First-principles data

crystal	space group	system	functional	remark	ΔEf [eV atom⁻¹]
PtFe5	Cmmm	-	MACE-MPA-0 (machine-learned potential)	-	0.0
CaCu2O2	I41/amd	-	DFT-LDA	doubtful: it includes the strain energy of another functional's geometry	-1.6
CrMoN2	P-3m1	-	DFT (PBEsol)	-	-0.7
SbI4	Imma	-	vdW-DF	-	-0.5
Bi4Sb2STe8	C2/m	-	r2SCAN meta-GGA	doubtful: it includes the strain energy of another functional's geometry	-0.2
InNbCGe	R3m	-	DFT (PBE)	-	0.4
Cd2STe	P3m1	P3m1 order with 12% unlike pairs	DFT (PBE)	doubtful: it includes the strain energy of another functional's geometry	-0.5
MgCuO2	P3m1	-	DFT (PBE)	-	-1.5